Simulation summary

Task: estimate the HSE result for a Ge dangling bond (backed by three Ge) with added NH2 near the interface of GeO2 on Ge(001) (1.4 Å into the Ge from interface 2) (remark: one site in one model; the passivant also bonds to other atoms; its depth differs with its charge).
Answer: total spin magnetization in charge state 0 0.00 Bohr magnetons

Task: estimate the HSE result for an N vacancy near the interface of SiO2 on the polar faces of Al0.25Ga0.75N (3.9 Å into the Al0.25Ga0.75N from interface 1, the metal face, (0001), of Al0.25Ga0.75N against SiO2, at a site bonded to 2 Al + 2 Ga) (remark: one site in one model).
Answer: total spin magnetization in charge state +2 1 Bohr magnetons, minimum Al-Ga distance across the vacancy (q = +2) 3.49 Å and largest atomic Hirshfeld spin population, on Ga, charge state +2 0.17 Bohr magnetons

Q: What does HSE give for an O dangling bond (backed by one Si) with F in place of the O near the interface of SiO2 on Si(001) (model 2) (3.8 Å into the amorphous SiO2 from interface 2) (remark: one site in one model)?
A: The total spin magnetization in charge state 0 is 0.00 Bohr magnetons, the F–Si bond length, the shortest bond of the F atom, in charge state 0 is 1.579 Å and the q_IAO(F), charge state 0 is -0.54 e.

Q: What does HSE give for S on N's site with added H near the interface of SiO2 on the polar faces of GaN (3.9 Å into the GaN from interface 1, the Ga face, (0001), of GaN against SiO2) (remark: one site in one model)?
A: The total spin magnetization in charge state +1 is 1 Bohr magnetons and the largest atomic Hirshfeld spin population, on Ga, charge state +1 is 0.34 Bohr magnetons.